Q: What does transition-state theory on r2SCAN+rVV10 give for the ligand transfer F* + SiHCl(CH3)2 → Cl* + SiHF(CH3)2, which hands Cl to a top Zr atom (originally bonded to 6 F) on β-ZrF4 (100) surface (cell area 1.54 nm²) (remark: this method missed its lab check on barriers)?
A: The log10 of the gas-surface reaction rate per open site in s⁻¹ at 1 Torr and 150 °C, gas phase as the initial state is -0.3, the log10 of the gas-surface reaction rate per open site in s⁻¹ at 1 Torr and 250 °C, gas phase as the initial state is -0.3, the log10 of the gas-surface reaction rate per open site in s⁻¹ at 1 Torr and 350 °C, gas phase as the initial state is -0.2, the log10 of the rate constant (s⁻¹) from the adsorbed state at 150 °C is 1.4, the log10 of the rate constant (s⁻¹) from the adsorbed state at 250 °C is 3.4 and the log10 of the rate constant (s⁻¹) from the adsorbed state at 350 °C is 4.7.

Q: What does transition-state theory on RPBE//r2SCAN+rVV10 give for the reaction AsH3(g) → AsH2* + H* (dissociative adsorption) at the two atoms of one dimer (bare Si and bare Si) on clean 2×1-reconstructed Si(001) surface with one Ge impurity just beneath the reaction site (surface supercell of 2.36 nm²) (remark: r2SCAN+rVV10 missed its lab check on barriers)?
A: The common logarithm of the barrier-crossing frequency per free site, in s⁻¹, from the gas at 1 Torr and 400 °C is 1.3, the common logarithm of the barrier-crossing frequency per free site, in s⁻¹, from the gas at 1 Torr and 600 °C is 1.6, the common logarithm of the barrier-crossing frequency per free site, in s⁻¹, from the gas at 1 Torr and 800 °C is 1.8, the common logarithm of the barrier-crossing frequency per free site, in s⁻¹, from the gas at 1 Torr and 1000 °C is 2.0, the log10 of the rate constant in s⁻¹ from the adsorbed state at 400 °C is 9.1 and the log10 of the rate constant in s⁻¹ from the adsorbed state at 600 °C is 9.9.

Task: estimate the transition-state theory on HSE06-D3(BJ)//r2SCAN+rVV10 result for the etch step (*O)3Si(CF3) + HF(g) → (*O)3SiF + CHF3(g) (HF replacing CF3) on α-cristobalite SiO2(101) at a single-silanol coverage of 4.9 groups/nm² (in-plane cell area of 1.63 nm²) (remark: r2SCAN+rVV10 missed its lab check on barriers).
Answer: log10 of the elementary-step rate per free surface site in s⁻¹ from the gas at p = 1 Torr and T = 250 °C -15.5, log10 of the elementary-step rate per free surface site in s⁻¹ from the gas at p = 1 Torr and T = 600 °C -8.1, log10 of the rate constant in s⁻¹ for reaction from the adsorbed state at 25 °C -29.4, log10 of the rate constant in s⁻¹ for reaction from the adsorbed state at 250 °C -11.1 and log10 of the rate constant in s⁻¹ for reaction from the adsorbed state at 600 °C -1.4

Q: What does transition-state theory on ωB97M-V//r2SCAN+rVV10 give for the reaction O-H* + AlMe3 → O-AlMe2* + CH4 (first ligand exchange) on hydroxylated α-Al2O3(0001), with 15.3 bridging OH per nm² (1.37 nm² cell) (remark: r2SCAN+rVV10 missed its lab check on barriers)?
A: The common logarithm of the barrier-crossing frequency per free site, in s⁻¹, from the gas at 1 Torr and 400 °C is 3.9, the log10 of the rate constant in s⁻¹ from the adsorbed state at 100 °C is 1.1, the log10 of the rate constant in s⁻¹ from the adsorbed state at 200 °C is 3.6, the log10 of the rate constant in s⁻¹ from the adsorbed state at 300 °C is 5.1 and the log10 of the rate constant in s⁻¹ from the adsorbed state at 400 °C is 6.3.

Q: What does transition-state theory on HSE06-D3(BJ)//r2SCAN+rVV10 give for the etch step (*Ge)(*Si)SiCl2 + Cl2(g) → (*Si)SiCl3 + *GeCl (Cl2 breaking the Si-Ge back bond; once the site has reacted with 1 Cl2; Ge in place of one of the site's Si neighbours) on Si(100)-(2×1) slab fully Cl-capped at the dimers, one Cl per dimer atom (cell area 1.18 nm²) (remark: r2SCAN+rVV10 missed its lab check on barriers; a lower path may exist; includes the strain of a crowded layer)?
A: The log10 of the gas-surface reaction rate per open site in s⁻¹ at 1 Torr and 25 °C, gas phase as the initial state is -5.1, the log10 of the gas-surface reaction rate per open site in s⁻¹ at 1 Torr and 250 °C, gas phase as the initial state is -1.8, the log10 of the gas-surface reaction rate per open site in s⁻¹ at 1 Torr and 600 °C, gas phase as the initial state is 0.0, the log10 of the rate constant (s⁻¹) from the adsorbed state at 25 °C is 1.8 and the log10 of the rate constant (s⁻¹) from the adsorbed state at 250 °C is 6.0.

Q: What does transition-state theory on r2SCAN+rVV10 give for the reaction In(CH3)3(g) + NH2* → NH(In(CH3)2)* + CH4(g) (exchange with a surface group; the two bonds swap partners) at a surface In atom on H-terminated InN(0001) apart from the reaction site (0.75 ML H coverage, H on an adjacent In, 1.30 nm² surface cell) (remark: not checked against measurements; a lower path may exist; the surface rearranged as it relaxed)?
A: The common logarithm of the barrier-crossing frequency per free site, in s⁻¹, from the gas at 1 Torr and 400 °C is -3.7, the common logarithm of the barrier-crossing frequency per free site, in s⁻¹, from the gas at 1 Torr and 550 °C is -3.0, the common logarithm of the barrier-crossing frequency per free site, in s⁻¹, from the gas at 1 Torr and 700 °C is -2.5, the log10 of the rate constant in s⁻¹ from the adsorbed state at 400 °C is 4.7, the log10 of the rate constant in s⁻¹ from the adsorbed state at 550 °C is 6.0 and the log10 of the rate constant in s⁻¹ from the adsorbed state at 700 °C is 7.0.

Q: What does transition-state theory on rev-vdW-DF2//r2SCAN+rVV10 give for the etch step NF3(g) → F (on 3 Ag) + NF2 (near the surface, with no covalent bond to it) (NF3 breaking its N-F bond) on clean Ag(111) (cell area 1.15 nm²) (remark: not checked against measurements; a structure isn't fully relaxed; the path was followed in a higher electronic state)?
A: The log10 of the gas-surface reaction rate per open site in s⁻¹ at 1 Torr and 25 °C, gas phase as the initial state is 2.2, the log10 of the gas-surface reaction rate per open site in s⁻¹ at 1 Torr and 250 °C, gas phase as the initial state is 2.8, the log10 of the gas-surface reaction rate per open site in s⁻¹ at 1 Torr and 600 °C, gas phase as the initial state is 3.3 and the log10 of the rate constant (s⁻¹) from the adsorbed state at 25 °C is 10.9.

Task: estimate the transition-state theory on RPBE//r2SCAN+rVV10 result for the reaction GaCH3(g) + H* → GaH(CH3)* (insertion in a surface bond) at a surface P atom on H-covered InP(001)-2×2 (one H on each dimer, 1.39 nm² cell) (remark: not checked against measurements).
Answer: common logarithm of the barrier-crossing frequency per free site, in s⁻¹, from the gas at 1 Torr and 400 °C -0.5, common logarithm of the barrier-crossing frequency per free site, in s⁻¹, from the gas at 1 Torr and 550 °C 0.0 and common logarithm of the barrier-crossing frequency per free site, in s⁻¹, from the gas at 1 Torr and 700 °C 0.5

Task: estimate the transition-state theory on RPBE//r2SCAN+rVV10 result for the reaction In(CH3)3(g) → In(CH3)2* + CH3* (dissociative adsorption) at two atoms of one trimer (bare As and bare As) on clean GaAs(111)B-2×2 (1.66 nm² cell) (remark: r2SCAN+rVV10 missed its lab check on barriers).
Answer: common logarithm of the barrier-crossing frequency per free site, in s⁻¹, from the gas at 1 Torr and 400 °C -12.9, common logarithm of the barrier-crossing frequency per free site, in s⁻¹, from the gas at 1 Torr and 550 °C -10.4 and common logarithm of the barrier-crossing frequency per free site, in s⁻¹, from the gas at 1 Torr and 700 °C -8.7

Task: estimate the transition-state theory on rev-vdW-DF2//r2SCAN+rVV10 result for the etch step CF3I(g) → CF3 (on 1 O) + I (on 2 Hf) (CF3I breaking its C-I bond) on adsorbate-free m-HfO2(001) (cell area 1.06 nm²) (remark: not checked against measurements; the surface is metastable, as it has a lower form).
Answer: log10 of the gas-surface reaction rate per open site in s⁻¹ at 1 Torr and 25 °C, gas phase as the initial state -16.6, log10 of the gas-surface reaction rate per open site in s⁻¹ at 1 Torr and 250 °C, gas phase as the initial state -9.1, log10 of the gas-surface reaction rate per open site in s⁻¹ at 1 Torr and 600 °C, gas phase as the initial state -4.9, log10 of the rate constant (s⁻¹) from the adsorbed state at 25 °C -14.0, log10 of the rate constant (s⁻¹) from the adsorbed state at 250 °C -2.7 and log10 of the rate constant (s⁻¹) from the adsorbed state at 600 °C 3.3

Q: What does transition-state theory on r2SCAN+rVV10 give for the reaction Ge2H6(g) → GeH3* + GeH3* (dissociative adsorption; GeH3 goes to the Si atom and GeH3 to the C atom) at the two atoms of one dimer (bare Si and bare C) on hydrogen-passivated (2×1) reconstruction of the silicon (001) surface, outside the reaction site (surface supercell of 2.36 nm²) (remark: this method missed its lab check on barriers)?
A: The common logarithm of the barrier-crossing frequency per free site, in s⁻¹, from the gas at 1 Torr and 400 °C is 0.1, the common logarithm of the barrier-crossing frequency per free site, in s⁻¹, from the gas at 1 Torr and 600 °C is 0.5, the common logarithm of the barrier-crossing frequency per free site, in s⁻¹, from the gas at 1 Torr and 800 °C is 0.8, the common logarithm of the barrier-crossing frequency per free site, in s⁻¹, from the gas at 1 Torr and 1000 °C is 1.1, the log10 of the rate constant in s⁻¹ from the adsorbed state at 400 °C is 8.3 and the log10 of the rate constant in s⁻¹ from the adsorbed state at 600 °C is 9.2.

Task: estimate the transition-state theory on HSE06-D3(BJ)//r2SCAN+rVV10 result for the reaction O-Ti(NMe2)3* + H2O → O-Ti(NMe2)2(OH)* + HNMe2 (co-reactant's ligand exchange; following O-H* + Ti(NMe2)4 → O-Ti(NMe2)3* + HNMe2; the grafted Ti is bonded to one O of the surface) on hydroxylated anatase TiO2(001), with 4.7 terminal OH per nm² (1.28 nm² cell) (remark: r2SCAN+rVV10 missed its lab check on barriers; a barrierless path may exist; a higher saddle may lie on the way; a lower path may exist).
Answer: common logarithm of the barrier-crossing frequency per free site, in s⁻¹, from the gas at 1 Torr and 100 °C -0.7, common logarithm of the barrier-crossing frequency per free site, in s⁻¹, from the gas at 1 Torr and 200 °C -0.1, common logarithm of the barrier-crossing frequency per free site, in s⁻¹, from the gas at 1 Torr and 300 °C 0.3, common logarithm of the barrier-crossing frequency per free site, in s⁻¹, from the gas at 1 Torr and 400 °C 0.7, log10 of the rate constant in s⁻¹ from the adsorbed state at 100 °C 1.7 and log10 of the rate constant in s⁻¹ from the adsorbed state at 200 °C 4.0

Task: estimate the transition-state theory on r2SCAN+rVV10 result for the reaction Ge2H6(g) → GeH3* + GeH3* (dissociative adsorption) at the two atoms of one dimer (bare Si and bare Si) on otherwise H-covered Si(001)-2×1, with one Sb atom just under the site (2.36 nm² cell) (remark: this method missed its lab check on barriers).
Answer: common logarithm of the barrier-crossing frequency per free site, in s⁻¹, from the gas at 1 Torr and 400 °C 0.2, common logarithm of the barrier-crossing frequency per free site, in s⁻¹, from the gas at 1 Torr and 600 °C 0.7, common logarithm of the barrier-crossing frequency per free site, in s⁻¹, from the gas at 1 Torr and 800 °C 1.1, common logarithm of the barrier-crossing frequency per free site, in s⁻¹, from the gas at 1 Torr and 1000 °C 1.3, log10 of the rate constant in s⁻¹ from the adsorbed state at 400 °C 8.3 and log10 of the rate constant in s⁻¹ from the adsorbed state at 600 °C 9.3

Q: What does transition-state theory on rev-vdW-DF2//r2SCAN+rVV10 give for the ligand transfer F* + SiHCl(CH3)2 → Cl* + SiHF(CH3)2, which hands Cl to a top Al atom (originally bonded to 4 F and 2 O) on amorphous form of AlOF (cell area 1.39 nm²) (remark: r2SCAN+rVV10 missed its lab check on barriers; one site of one small amorphous model; the starting site has a lower form)?
A: The log10 of the gas-surface reaction rate per open site in s⁻¹ at 1 Torr and 150 °C, gas phase as the initial state is -5.8, the log10 of the gas-surface reaction rate per open site in s⁻¹ at 1 Torr and 250 °C, gas phase as the initial state is -4.6, the log10 of the gas-surface reaction rate per open site in s⁻¹ at 1 Torr and 350 °C, gas phase as the initial state is -3.7, the log10 of the rate constant (s⁻¹) from the adsorbed state at 150 °C is -1.3, the log10 of the rate constant (s⁻¹) from the adsorbed state at 250 °C is 1.3 and the log10 of the rate constant (s⁻¹) from the adsorbed state at 350 °C is 3.1.

Q: What does transition-state theory on r2SCAN+rVV10 give for the reaction SiHCl3(g) → SiHCl2* + Cl* (dissociative adsorption; the two halves go to the two atoms of one dimer) at whichever two nearby dimer atoms give the lowest path (bare Ge and bare Ge) on clean Ge(001)-(2×1) under −3.0% biaxial strain (surface supercell of 2.41 nm²) (remark: this method missed its lab check on barriers)?
A: The common logarithm of the barrier-crossing frequency per free site, in s⁻¹, from the gas at 1 Torr and 300 °C is 0.3, the common logarithm of the barrier-crossing frequency per free site, in s⁻¹, from the gas at 1 Torr and 400 °C is 0.4, the common logarithm of the barrier-crossing frequency per free site, in s⁻¹, from the gas at 1 Torr and 500 °C is 0.5, the log10 of the rate constant in s⁻¹ from the adsorbed state at 300 °C is 8.3, the log10 of the rate constant in s⁻¹ from the adsorbed state at 400 °C is 8.8 and the log10 of the rate constant in s⁻¹ from the adsorbed state at 500 °C is 9.1.

Q: What does transition-state theory on rev-vdW-DF2//r2SCAN+rVV10 give for the reaction AlCl3(g) + H* → AlCl2* + HCl(g) (exchange with a surface group; the molecule's Cl atom bonds to the surface group's H atom, and the rest of the molecule stays on the surface) at a surface Ga atom on H-terminated GaN(0001) (3/4 ML H, 1.05 nm² supercell) (remark: not checked against measurements; the products lie above the transition state)?
A: The common logarithm of the barrier-crossing frequency per free site, in s⁻¹, from the gas at 1 Torr and 700 °C is 3.3, the common logarithm of the barrier-crossing frequency per free site, in s⁻¹, from the gas at 1 Torr and 900 °C is 3.0, the common logarithm of the barrier-crossing frequency per free site, in s⁻¹, from the gas at 1 Torr and 1100 °C is 2.7, the lg(k/s⁻¹), intermediate → TS, at 700 °C is 7.0, the lg(k/s⁻¹), intermediate → TS, at 900 °C is 8.0 and the lg(k/s⁻¹), intermediate → TS, at 1100 °C is 8.7.